Computed values

Crystal	Theory	Remark	Maximum zone-center phonon frequency (no LO-TO splitting) [1/cm]
Na3As-type trisodium antimonide	vdW-DF-cx	without LO-TO splitting	206